Crystal; System; Theory; Remark; Quadrupole coupling C_Q of ⁷¹Ga [MHz]
amorphous InGaZnO4; Ga atom (bonded to 4 O at 1.83 to 1.87 Å), defect-free, quenched sample 8; HSE06 on r2SCAN geometries; "such values missed their lab check; a learned potential made the glass"; 12.5